| Compound | Space group | Case | Functional | Remark | Result | lab value |
|---|---|---|---|---|---|---|
| K$_2$TiO$_3$ (potassium metatitanate) | Cmcm, orthorhombic | cesium substitutional on potassium, 1 in 12 | hybrid DFT (HSE06) | - | theoretical maximum gap around the Fermi energy 5.310 eV; theoretical HOMO-LUMO gap 5.310 eV | - |
| TiFe2Al | P4/mmm | neutral Fe vacancy, 32-atom cell | r²SCAN+rVV10 | doubtful: the cells may be in different spin or electronic states, so their differences needn't come from the stated change | electronic density of states near the Fermi level (within about 0.4 eV) 0.590 states/eV per atom; spin polarisation near the Fermi level -39.00 %; total magnetic moment per cell 10.47 Bohr magnetons; max. atomic spin moment m$_s$ 2.085 Bohr magnetons | - |
| Ba2SrAu3Zn6Ga3 | Fmm2 | - | hybrid DFT (HSE06) | doubtful: it includes the strain energy of another functional's geometry | formation energy from the elements -0.42 eV per atom | - |
| IrRh6Co7 | P3m1 | - | MN15-L | - | electronic density of states near the Fermi level (within about 0.4 eV) 0.920 states/eV per atom; spin polarisation near the Fermi level -30.68 %; max. atomic spin moment m$_s$ 2.303 Bohr magnetons | - |
| Nb$_2$IrRh | P4/mmm, tetragonal | nickel substitutional on rhodium, 12.5% Ni | hybrid DFT (HSE06) | - | electronic density of states near the Fermi level (within about 0.4 eV) 0.653 states/eV per atom | - |
| WTiO$_4$ | Pmc2$_1$, orthorhombic | - | DFT (r2SCAN) | - | electronic density of states near the Fermi level (within about 0.4 eV) 0.446 states/eV per atom | - |
| Nb3Cu | P4/nmm | neutral Cu-on-Nb antisite (next to 1 Cu and 13 Nb), 32-atom cell | r²SCAN+SOC | - | electronic density of states near the Fermi level (within about 0.4 eV) 0.789 states/eV per atom | - |
| alpha-Ti | P63/mmc | Cd substituting for Ti, 1 in 36 | DFT (r2SCAN) | - | electronic density of states near the Fermi level (within about 0.4 eV) 1.132 states/eV per atom | - |
| NbRhNi | Amm2, orthorhombic | (100) surface plane, 5.8 Å film | PET-OMat-S (machine-learned potential) | - | surface formation energy 2.30 J m⁻² | - |
| Al$_2$MoO$_6$ | P4$_2$/mnm, tetragonal | (001) surface plane, 17.1 Å film | hybrid DFT (HSE06) | - | electron affinity 3.59 eV | - |
| La$_2$NiAu$_2$ | C2/m, monoclinic | - | DFT (PBEsol) | - | Debye temperature derived from elastic moduli 169.8 K | - |
| ZrPS | C2/m, monoclinic | neutral nitrogen interstitial, 30-atom cell | DFT (PBEsol) | - | electronic density of states near the Fermi level (within about 0.4 eV) 0.163 states/eV per atom | - |
| cinnabar-type mercury selenide | - | tellurium substitutional on selenium, 1 in 12 | HSE06+D3 | - | theoretical maximum gap around the Fermi energy 1.514 eV; theoretical HOMO-LUMO gap 1.514 eV | undoped HgSe (F-43m): band gap = 0.0 eV (zero-gap material) |
| trigonal Na$_3$InCl$_6$ | P$\bar{3}$1c, trigonal | tellurium substitutional on chlorine, 1 in 24 | DFT (PBEsol) | - | substitution energy E$_{sub}$ 3.22 eV | - |
| Ag4Zn2Ga5 | C2/m | (110) surface, 8.7 Å film | MS-PBEl | - | electronic density of states near the Fermi level (within about 0.2 eV) 0.284 states/eV per atom | - |
| ordered Sc$_{0.75}$In$_{0.25}$N | I4/mmm, tetragonal | germanium substitutional on indium, 1 in 4 | DFT (r2SCAN) | - | lattice constant a 4.527 Å; cell length c 9.088 Å; ⟨d$_{NN}$⟩ (dopant site, 6-fold coordination) 2.208 Å; change in cell volume per atom -1.272 % | - |